Calculated properties

| crystal | symmetry | system | theory | remark | result |
|---|---|---|---|---|---|
| C22H14N2O2S | C2/c | -0.8% biaxial strain in the (100) plane | HSE06+D3(BJ) | doubtful | conduction-band effective mass 3.42 m₀ |
| α-tetrathiafulvalene (C6H4S4) | P21/c | at 4 GPa | r²SCAN+D3(BJ) | without LO-TO splitting | top zone-centre optical mode 3255 cm^-1 |
| AgCo4Ni3 | P3m1, No. 156 | ε_biax = -1.5% in the (0001) plane | PBEsol | - | lattice constant a 2.483 Å; c 16.51 Å; ρ_calc 9.792 g/cm³; mean NN distance 2.441 Å; shortest Ag–X distance (X in the first shell) 2.483 Å; largest Ag–ligand distance in the first coordination shell 2.736 Å |
| Pd7PbSb2 | Fmmm | - | r2SCAN | - | reflectance (589 nm) 62.24 %; refractive index at 589 nm 2.270; extinction coefficient k at 589 nm 3.654; refractive index at 193 nm 1.296; extinction coefficient k at 193 nm 1.710 |
| C2H4P4 | Cc, No. 9 | - | TPSSh | - | calculated band gap 1.85 eV |
| Nb4Mo3Ru | Pmmm, No. 47 | - | WC | - | density of states within about 0.2 eV of the Fermi energy 0.587 states/eV per atom |
| FeIr4In3 | P4/mmm | on the lattice of FeIr4Al3 | r²SCAN+rVV10 | - | density of states within about 0.2 eV of the Fermi energy 0.550 states/eV per atom; spin polarisation in the vicinity of the Fermi level -50.95 %; highest spin moment of any atom 3.291 μ_B |
| beta-Al2TiO5 | Cmcm | +2.4% biaxial strain in the (001) plane | TASK | - | conduction-band effective mass 3.01 m₀ |
| SiH3BrClF | Pnma, No. 62 | - | r²SCAN+D3(BJ) | doubtful | conduction-band effective mass 3.54 m₀ |
| PbSe | Pm-3m | at 2 GPa | HSE06 | - | mean carrier speed at the Fermi energy 5.760 10⁵ m/s |
| Sr2YO3 | P-3m1, No. 164 | P3m1 ordered phase, 17% dissimilar pairs | r2SCAN | - | density of states within about 0.4 eV of the Fermi energy 0.188 states/eV per atom; total energy with respect to the P-3m1 configuration with 33% unlike-atom pairs 10.27 meV atom⁻¹ |
| Pt2CoNiGe2 | P-4m2 | - | PBEsol | - | ρ_calc 13.58 g/cm³; mean NN distance 2.371 Å; lattice constant a 3.607 Å; c 6.136 Å; average distance from the Co site to its 12 nearest neighbors 2.581 Å |